First-principles data

1. pristine Ru(0001), bis(2,4-dimethylpentadienyl)ruthenium adsorbed on a full inhibitor layer of bis(dimethylamino)dimethylsilane (bound by SiMe2(NMe2)2 → SiC6H17N2* + ½ H2; 1.9 per nm²), supercell area of 1.57 nm²: transition-state theory on rev-vdW-DF2//r2SCAN+rVV10 (remark: not checked against measurements; with estimated vibrations) log10 of the rate constant for non-dissociative desorption in s⁻¹ at 150 °C 12.5
2. a-SiO2 with an OH site density of 4.1 sites/nm², tricarbonyl(cycloheptatriene)molybdenum adsorbed on a full inhibitor layer of trimethoxy(propyl)silane (bound by Si(nPr)(OMe)3 + H* → SiC5H13O2* + CH4O; 2.8 per nm²), supercell area of 1.45 nm²: transition-state theory on optB88-vdW//r2SCAN+rVV10 (remark: not checked against measurements; one patch of a glass that a learned potential made; the slab has a lower form; with estimated vibrations) log10 of the rate constant for non-dissociative desorption in s⁻¹ at 150 °C 9.8, log10 of the rate constant for non-dissociative desorption in s⁻¹ at 250 °C 11.4, log10 of the rate constant for non-dissociative desorption in s⁻¹ at 350 °C 12.4
3. bare TiN(100), bis(ethylcyclopentadienyl)ruthenium adsorbed on a full inhibitor layer of isopropanol (bound by iPrOH → C3H7O* + ½ H2; 5.0 per nm²), 1.78 nm² cell: transition-state theory on optB88-vdW//r2SCAN+rVV10 (remark: not checked against measurements; its electronic state is in doubt; with estimated vibrations) log10 of the rate constant for non-dissociative desorption in s⁻¹ at 150 °C 10.3, log10 of the rate constant for non-dissociative desorption in s⁻¹ at 250 °C 11.8, log10 of the rate constant for non-dissociative desorption in s⁻¹ at 350 °C 12.8
4. bare Cu(111), dichlorobis(cyclopentadienyl)hafnium adsorbed on a full inhibitor layer of butanethiol (bound by BuSH → C4H9S* + ½ H2; 6.1 per nm²), less one molecule per cell,, 1.48 nm² cell: transition-state theory on rev-vdW-DF2//r2SCAN+rVV10 (remark: not checked against measurements; with estimated vibrations) log10 of the rate constant for non-dissociative desorption in s⁻¹ at 150 °C 12.6
5. a-Al2O3 with an OH site density of 7.2 sites/nm², MoO2Cl2 adsorbed on a full inhibitor layer of benzotriazole (bound by benzotriazole + OH* → C6H4N3* + H2O; 3.6 per nm²), supercell area of 1.11 nm²: transition-state theory on optB88-vdW//r2SCAN+rVV10 (remark: not checked against measurements; one patch of a glass that a learned potential made; the slab has a lower form; with estimated vibrations) log10 of the rate constant for non-dissociative desorption in s⁻¹ at 250 °C 12.0, log10 of the rate constant for non-dissociative desorption in s⁻¹ at 400 °C 13.0
6. amorphous Si3N4 with surface densities of 4.3 NH2 and 4.3 NH per nm², Mo(CO)6 adsorbed on a full inhibitor layer of 2,2,6,6-tetramethyl-3,5-heptanedione (enol) (bound by Hthd + NH2* → C11H19O2* + NH3; 1.7 per nm²), supercell area of 1.16 nm²: transition-state theory on ωB97M-V//r2SCAN+rVV10 (remark: not checked against measurements; one patch of a glass that a learned potential made; the slab has a lower form; with estimated vibrations) log10 of the rate constant for non-dissociative desorption in s⁻¹ at 150 °C 11.8, log10 of the rate constant for non-dissociative desorption in s⁻¹ at 250 °C 12.7
7. bare W(110), tetrakis(dimethylamido)hafnium adsorbed on a full inhibitor layer of ethanol (bound by EtOH → C2H5O* + ½ H2; 6.7 per nm²), 1.48 nm² cell: transition-state theory on r2SCAN+rVV10 (remark: not checked against measurements; with estimated vibrations) log10 of the rate constant for non-dissociative desorption in s⁻¹ at 150 °C 11.7